Computed values

With r²SCAN, we obtain for the (001) surface of Sc2NiAg in P4/mmm (no spin) a surface formation energy of 1.23 J/m2.
With r²SCAN+rVV10, we obtain for the (2 0 -1) surface of ordered AgAlTe0.5Se1.5 in C2, no. 5 a surface formation energy of 0.50 J/m2.
Calculations on the (1 1 0) surface of Mn2VGe in Fm-3m, no. 225 with r²SCAN+rVV10 yield a surface formation energy of 1.76 J/m2.
With r²SCAN, we obtain for the (10-11) surface of MgNi6Si4 in R-3m, no. 166 (treated as non-magnetic) a surface formation energy of 1.63 J/m2.
With r²SCAN+rVV10, we obtain for the (101) surface of CaGeN2 in I-42d a surface formation energy of 1.80 J/m2.
Calculations on the (0 1 0) surface of RbGdHgS3 in Cmcm, no. 63 with r²SCAN+rVV10 yield a surface formation energy of 0.35 J/m2.
With r²SCAN+rVV10, we obtain for the (111) surface of Sr2P2O7 in Pnma a surface formation energy of 0.84 J/m2.
Calculations on the (21-31) surface of Mg2RuZn3 in R-3m, no. 166 with r²SCAN yield a surface formation energy of 1.39 J/m2.